First-principles data

| Crystal | Space group | Method | Result |
|---|---|---|---|
| Ni3ZnC | Pm-3m | r2SCAN | bulk modulus B 214 GPa |
| CuKGeS3 | P2221 | r2SCAN | bulk modulus B 48 GPa |
| GaMg2NaTe4 | I-42m | HSE06 | theoretical energy gap 2.72 eV |
| Ti8Ru13Ge7 | P1 | r2SCAN | ΔEf -0.72 eV/atom |